Computed values

With PBEsol + non-self-consistent spin-orbit coupling on rescaled r2SCAN geometries, we obtain for a free-standing 1.28 nm thick (0001) film of WC (P-6m2) (9 atomic layers, both faces W-terminated, with 6.8 H atoms/nm² adsorbed in an ordered layer on the top face, 300 K, current along [11-20]) (remark: not checked against measurements) a ballistic conductance normalised to width of 7.08 G₀/nm, a ballistic conductance per unit area of 0.431 ×10¹⁵ S/m², a ballistic conductance per unit area relative to bulk of 1.44, a σ/σ_bulk (same constant τ) of 1.16 and a ballistic conductance normalized to the clean-film value in the same crystallographic direction of 1.01.

Calculations on the reaction N-H* + SiH3(NiPr2) → N-SiH3* + HNiPr2 (first ligand exchange) on TiN(111) with a full monolayer of NH in the next-layer N positions (surface supercell of 0.93 nm²) with rev-vdW-DF2//r2SCAN+rVV10 (remark: not checked against measurements) yield a ΔE_ads before reaction (negative if bound) of -0.46 eV, a reaction energy from separated reactants to separated products of -0.78 eV, an E_rxn with the gaseous product still adsorbed, relative to the separated reactants of -1.15 eV and a desorption energy of the gas-phase product of 0.37 eV.

With B3LYP-D4/C-PCM, we obtain for the intermediate in the aqueous cleavage of the Si-H bond of Si(OSiH3)2(SiH3)-H (a cluster model of silicon's native oxide) by HF2⁻ with NH4⁺ (3 further explicit waters, etchant at 1 mol/L, its parts already together, associative path; at this point: adduct) a Si–H distance to the leaving group of 1.481 Å, a new Si–F bond length of 1.849 Å and an entering group–reaction centre–leaving group bond angle of 87 degrees.

With r2SCAN+rVV10, we obtain for the band of the bend of CH bonded to two C and Co (mixed with the C-C stretch of CH bonded to two C and Co; the highest in wavenumber of 6 such; 2 modes per cell) at the reacting site after the step CoCp(CO)2 → Co(C5H5)(CO)* + CO* on clean Ru(0001) (simulation cell of 1.0 nm²) (remark: not checked against measurements; the product may have lower forms) a per-cell infrared absorption intensity for light polarized normal to the surface of 0.2 km/mol.

With r2SCAN meta-GGA, we obtain for an O atom (neighbours Ga at 1.96 Å (which has 5 O), In at 2.22 Å (4 O), In at 2.25 Å (6 O), In at 2.27 Å (5 O); 2.55 Å from the defect) at an O vacancy holding one H (charge -1; as H on metal; the missing O was bonded to 3 In and 1 Ga; nearest metals In at 2.1 Å, In at 2.2 Å, Ga at 2.5 Å, In at 2.7 Å and In at 3.6 Å) in amorphous ternary oxide containing indium and gallium in a mole ratio of 3 to 1 (remark: such values missed their lab check; a learned potential made the glass; it may ionize in a larger cell; metals trap two of the electrons, and in HSE06 such forms are almost never as stable as charge +1) an electric quadrupole coupling constant C_Q of the O-17 nucleus of -1.62 MHz and an EFG asymmetry parameter η of 0.66.

With BEEF-vdW on rev-vdW-DF2 geometries, we obtain for an ordered monolayer of the sulfonic acid C6H6O3S (R-SO3H → RSO3* + ½ H2, R = phenyl) on clean Al(111) (surface density 3.63 molecules per nm², 1 in each cell) (remark: not checked against measurements) a work function of the unfunctionalized surface of 4.29 eV.

With r2SCAN+rVV10, we obtain for Se-doped monoclinic ZrO₂ (P21/c) with Se on 3.12% of anion sites (Zr₃₂O₆₂Se₂ supercell, cell shape and volume relaxed to zero stress) (remark: not checked against measurements) a tr(ε∞)/3 of 5.23.

With HSE06 hybrid DFT, we obtain for interstitial N near the interface of amorphous SiO2 on amorphous InGaZnO4 (1.8 Å into the amorphous InGaZnO4 from interface 2, bonded to 1 Ga + 2 O at charge +3, bonded to 1 In + 1 O + 1 Si + 1 Zn at charge -1, Fermi level at the VBM of amorphous InGaZnO4, against N2 molecules) (remark: one site in one model; not checked against measurements) a ΔHf (q = +1) of 1.34 eV and a ΔHf (q = 0) of 3.25 eV.

Calculations on Mg substituting for Ti at the (113) twin boundary in C54 TiSi2 (one solute atom per 0.72 nm², with a the shortest axis and c the longest) with GGA-PBEsol (remark: not checked against measurements; the fracture surfaces are metastable) yield a Rice-Wang change in work of separation per solute atom, solute at its most stable site on either fracture surface (negative if embrittling) of -1.52 eV.

Calculations on the reaction Ga(CH3)3(g) → Ga(CH3)2* + CH3* (dissociative adsorption) at two atoms of one trimer (bare As and bare As) on clean InAs (111)B substrate with the (2×2) surface structure (surface supercell of 1.92 nm²) with r2SCAN+rVV10 (remark: other bonds change too) yield a zero-point energy correction to the reaction energy from the separated reactants to the product of 0.07 eV.

With r2SCAN-D4/SMD//B3LYP-D4, we obtain for the aqueous oxidation of the Si-Si bond of SiH(OH)2-SiH3 (a cluster model of silicon) by H2SO5 (3 further explicit waters, etchant at 1 mol/L, its parts already together, an alternative to the lowest path found, multistep oxidation) (remark: this method missed its lab check) a largest free energy barrier at 25 °C measured from the reactants or any preceding minimum of 41.6 kJ/mol.

Calculations on the recoil ejection of Si from the surface of initially bare β-Si3N4(10-10), then modified (2 N replaced by 3 O: 3.0 per nm²) (kick along the outward normal to the Si atom, which has 1 Si-N and 3 Si-O bonds to the surface and lies 1.04 Å below the highest atom, 1.32 nm² cell at 0 K) with HSE06 on r2SCAN geometries (remark: not checked against measurements) yield an energy cost of removing a neutral silicon atom with all atomic positions fixed of 18.59 eV.

Calculations on GaAlAs₂ (P-4m2) containing 1.4×10²¹ Si atoms/cm³ in place of 6.25% of the As atoms (neutral dopants arranged periodically in an ordered alloy, fixed undoped r2SCAN cell, without spin-orbit interaction) with LAK on r2SCAN geometries (remark: the same calculation in HSE06 missed its lab check) yield a Burstein–Moss shift of the undoped host at the same hole concentration in the rigid-band approximation of 0.330 eV, an optical m* (undoped host, RBA, same hole density p) of 0.526 m_0 and an unscreened plasma energy of the undoped host in the rigid-band approximation at the same hole concentration of 1.89 eV.

Calculations on the band of the Hf-N stretch of NH2 bonded to Hf (mixed with the motion of the slab's own bonds; one mode per cell) at the reacting site after the step O-HfCl3* + NH3 → O-HfCl2(NH2)* + HCl (earlier: HfCl4 binds at O-H and loses Cl as HCl) on α-cristobalite SiO2(101) with 4.9 single silanols per nm² (1.6 nm² cell) with rev-vdW-DF2 (remark: such values missed their lab check in r2SCAN+rVV10; the product may have lower forms; less sure, as it couples to atoms that were held) yield a harmonic frequency of 576 cm-1.

Calculations on the reaction CHC(O)CHC(CH)O* + O* → CHC(O)CC(CH)O* + OH* on Ir(100) with rev-vdW-DF2 (remark: this method missed its lab check) yield an activation energy relative to the separately adsorbed reactants of 1.58 eV.

Calculations on S trapped at a vacancy of Mo in MoN (Pnma) (S next to 5 Mo and 4 N, host N displaced off the lattice sites, including the vacancy's formation, S taken from H2S with release of H2, removed Mo referred to the pure element) with r2SCAN+rVV10 on rescaled r2SCAN geometries (remark: not checked against measurements; the defect's cell may have distorted, which slightly raises its energy) yield a solution energy without ZPE correction of 3.88 eV and a solution energy including r2SCAN zero-point energy of 3.81 eV.

Calculations on tetragonal (P42/nmc) HfO2 with Se on 3.12% of the anion sites (stress-free, Hf32O62Se2 cell) with r2SCAN+rVV10 (remark: the tetragonal cell is distorted, and is tetragonal only on average) yield an effective coordination of Hf atoms of 6.2, an average bond distance of Hf to its bonded neighbors of 2.127 Å, an effective coordination of O atoms of 3.2, an average bond distance of O to its bonded neighbors of 2.127 Å, an effective coordination of Se atoms of 3.9 and an average bond distance of Se to its bonded neighbors of 2.631 Å.

Calculations on the bimolecular oxidative-addition reaction between RhH(PF₃)₃(g) and SiH₂Cl₂(g) producing RhH(SiH₂Cl)Cl(PF₃)₃(g) with ωB97M-V//ωB97X-D3(BJ) yield a κ_Eckart (highest TS, 100 °C) of 1, a κ_Eckart (highest TS, 200 °C) of 1, a κ_Eckart (highest TS, 300 °C) of 1 and a κ_Eckart (highest TS, 400 °C) of 1.

Calculations on the Mg_{Ti} defect in tetragonal SrTiO₃ (total magnetization (μB): 1 for q = -1, 0 for q = -2) with HISS (remark: one charge is never the lowest (negative U); depends on the cell's size; may include a distortion of the host itself) yield a mass-weighted atomic displacement between the relaxed -1 and -2 charge states of 3.03 amu^½ Å and a max. atomic displacement, -1/-2 of 0.21 Å.

With HSE06 hybrid DFT, we obtain for interstitial C near the interface between nitrided SiO₂ and the polar faces of 4H-SiC (0.6 Å into the amorphous SiO2 from interface 2, the C face, (000-1), of 4H-SiC against nitrided SiO2, bonded to 1 C + 1 O at charge +2, bonded to 1 C + 1 O + 1 Si at charge -2) (remark: one site in one model; one charge is only metastable; includes a wider rearrangement of the stack; the defect moves or rebonds away from this site; this method missed its lab check; includes rebonding) an optical charge-transition level from charge -2 to -1, relative to the 4H-SiC VBM of 3.39 eV, an E(q = -1, geometry of q = -2) − E(q = -1, relaxed geometry) of 0.87 eV and a ΔQ between the relaxed geometries of charge states -1 and -2 of 4.0 amu^½ Å.

With r2SCAN meta-GGA, we obtain for palladium diffusing by the vacancy mechanism in HfC (#225) (substitutional on the C site, paired with V_C) a Bader charge on Pd at the saddle point of -1.10 e, a Pd magnetic moment at the saddle point of 0 μ_B, a defect relaxation volume in the saddle-point configuration of 20.9 Å3, a minimum Pd-C distance at the transition state of 2.18 Å and a minimum Pd-Hf distance at the transition state of 2.49 Å.

Calculations on gaseous Pt(PF3)4 (10 Pa in N₂ carrier gas at 100 Pa) with unimolecular rate theory on ωB97M-V//PBE0-D3(BJ) (remark: this method missed its lab check on main-group rates) yield a log10 of an upper bound on the total one-step unimolecular decomposition rate in s⁻¹ at 100 °C of 4.4.

Calculations on polar orthorhombic (Pca21) ZrO2 with La on 6.25% of the cation sites and Cl on 3.12% of the anion sites (stress-free, one quasi-random Zr30La2O62Cl2 cell) with r2SCAN+rVV10 yield an effective coordination of La atoms of 6.9, an average bond distance of La to its bonded neighbors of 2.416 Å, an effective coordination of Zr atoms of 6.5, an average bond distance of Zr to its bonded neighbors of 2.151 Å, an effective coordination of O atoms of 3.3 and an average bond distance of O to its bonded neighbors of 2.155 Å.

Calculations on a C atom (in C2H6NSi; bonded to 3 H and N; one of 2 alike) of reacted SiH3(NMe2) (split into C2H6NSi (on Mo) and 3 × H (on Mo)) on bare Mo(110) (coverage 0.89 per nm²) with PBEsol ΔSCF on r2SCAN+rVV10 geometries (remark: its lab check passed, but had no case like this; other products may be lower; the hole is probably overscreened in this small cell; a charge-transfer final state, so the main line may lie higher) yield a binding energy of the C 1s photoemission line (zero at the Fermi level, calibrated using one measured line) of 285.74 eV.